Computed values

hexagonal YFI₂ (P6₃/mmc, No. 194), -1.5% equibiaxial strain in (11-20)
functional: rVV10
energy relative to the unstrained structure: 2.398 meV per atom
mean in-plane stress σ∥ (positive = tensile): -0.935 GPa

Sn3Ge2Pb (I-4m2)
functional: HISS
atomic volume: 31.0 Å3/atom

rhombohedral SrI₂ (R-3m, No. 166)
functional: DSH
calculated Eg: 5.80 eV

tetragonal TlCs₄F₅ (I4, No. 79)
functional: HSE06+BSE
binding energy of the first direct exciton: 1.476 eV
lowest bright exciton energy: 4.520 eV
real part of the complex refractive index at 589 nm with excitonic effects: 1.749

T2-Al₂MgC₂
functional: PET-MAD-S 1.6 (machine-learned potential)
isotropic average of the lattice thermal conductivity tensor at room temperature: 20.91 W/mK
phonon thermal conductivity perpendicular to the c-axis at room temperature: 23.08 W/mK
κL along the c axis at room temperature: 16.58 W/mK
average lattice thermal conductivity of the isotopically pure crystal at room temperature: 21.61 W/mK

L10 PtFe (P4/mmm, No. 123), +3% [100] uniaxial strain
functional: HSE12s
calculated Eg: 0.00 eV

tetragonal InGd₂CaS (P4/mmm, No. 123)
functional: SevenNet-0 (machine-learned potential)
remark: not the ground state
bulk modulus B: 65 GPa

Heusler Co₂FeGe, +1.6% [111] uniaxial strain
functional: MACE-MPA-0 (machine-learned potential)
remark: without LO-TO splitting
highest phonon wavenumber at q = 0 (without LO–TO splitting): 222 cm-1

rhombohedral LuNaS₂ (R-3m, No. 166), -3% equibiaxial strain in (0001)
functional: r2SCAN
strain perpendicular to the (0001) plane: 1.908 %

orthorhombic Pd₂V (Immm, No. 71), -2.4% [001] uniaxial strain
functional: LDA
DOS within ~0.2 eV of EF: 0.844 states/eV per atom
average vF: 3.999 10⁵ m/s

Cs2MoOBr5 (I4mm), -1.5% biaxial strain in the (001) plane
functional: HSE06
softest optical mode frequency at q = 0 (negative if unstable): 13.62 cm-1

YNi4Sn (Cmmm)
functional: PBEsol
heat of formation: -0.42 eV/atom

TeS2 (C2), +3.6% biaxial strain in the (100) plane
functional: r2SCAN+D3(BJ)
remark: doubtful: two programs disagree under rev-vdW-DF2
lattice constant a: 7.484 Å
lattice parameter b: 4.335 Å

tetragonal Cu₃PSe₄ (I-42m, No. 121)
functional: LDA+U
remark: without LO-TO splitting
highest phonon wavenumber at q = 0 (without LO–TO splitting): 391 cm-1

rhombohedral La₆TeS₁₂ (R-3, No. 148)
functional: PBEsol
remark: without LO-TO splitting
highest phonon wavenumber at q = 0 (without LO–TO splitting): 295 cm-1

monoclinic Zn₂BeHgS₂Se₂ (P2, No. 3), under +4.5% shear between [001] and [010]
functional: PET-MAD-S 1.6 (machine-learned potential)
energy relative to the unstrained structure: 4.696 meV per atom
shearing stress: 1.657 GPa

tetragonal BaTeSe₂ (P4mm, No. 99), +1% equibiaxial strain in (001)
functional: BEEF-vdW
remark: doubtful: the k-points may have missed a band edge, or a crossing of bands
DOS within ~0.2 eV of EF: 0.055 states/eV per atom

trigonal ordered Hf₀.₂₅Zr₀.₇₅Se₁.₅Te₀.₅ (P3m1, No. 156)
functional: r2SCAN+D3(BJ)
remark: without LO-TO splitting
highest phonon wavenumber at q = 0 (without LO–TO splitting): 259 cm-1

monoclinic CaGe₃S₄ (Pm, No. 6), -1.2% equibiaxial strain in (010)
functional: rVV10
maximum first-shell Ge–neighbour separation r_max: 3.106 Å
strain perpendicular to the (010) plane: 0.707 %

hexagonal MoN₂ (P-6m2, No. 187), under 4 GPa
functional: r2SCAN
ΔV/V: -1.151 %

rhombohedral Ga₅InSb₆ (R3, No. 146)
functional: HSE06
heat of formation: -0.23 eV/atom

monoclinic InSbF₆ (C2/m, No. 12)
functional: r2SCAN
softest optical mode frequency at q = 0 (negative if unstable): -29.63 cm-1
direction-averaged optical dielectric constant: 2.593
static refractive index n(0) averaged over directions: 1.610

trigonal ordered Hf₀.₂Ti₀.₈S₀.₆Se₁.₄ (P3m1, No. 156)
functional: rVV10
DOS within ~0.4 eV of EF: 0.394 states/eV per atom
Voigt–Reuss–Hill shear modulus: 22.67 GPa
Hill-averaged Young's modulus: 56.52 GPa
elastic constant C11: 109.6 GPa
elastic constant C12: 25.41 GPa
elastic constant C13: 16.25 GPa

cubic MoNaCs₂F₆ (Fm-3m, No. 225)
functional: mBEEF
largest local spin magnetic moment μ_spin: 2.606 μ_B

monoclinic Al₂In₄NSbAs₄ (Pm, No. 6), +1% [100] uniaxial strain
functional: PET-MAD-S 1.6 (machine-learned potential)
remark: without LO-TO splitting
highest phonon wavenumber at q = 0 (without LO–TO splitting): 488 cm-1

CdCuSb2 (Amm2)
functional: HISS+SOC
DOS within ~0.2 eV of EF: 0.261 states/eV per atom
average vF: 11.94 10⁵ m/s

monoclinic ordered AgInSe₀.₅S₁.₅ (C2, No. 5), +1% equibiaxial strain in (001)
functional: HSE12
calculated Eg: 1.72 eV

SrPbSn2O6 (R3), +1.6% uniaxial strain along [0001], other dimensions held
functional: r2SCAN
static relative permittivity: 13.2

rhombohedral Zn₇S₂Te₅ (R3m, No. 160)
functional: HSE06
calculated Eg: 1.31 eV

InBNP (R3m)
functional: PET-OMAD-S (machine-learned potential)
softest optical mode frequency at q = 0 (negative if unstable): 134.6 cm-1

tetragonal RhLaGe₃ (I4mm, No. 107)
functional: r2SCAN+rVV10
DOS within ~0.2 eV of EF: 0.297 states/eV per atom

trigonal ScZnRbBr₆ (P312, No. 149)
functional: r2SCAN
crystal density: 3.593 g cm⁻³
average nearest-neighbor distance: 2.721 Å
lattice constant a: 6.827 Å
lattice constant c: 7.731 Å
mean distance between the scandium site and the 6 closest atoms: 2.656 Å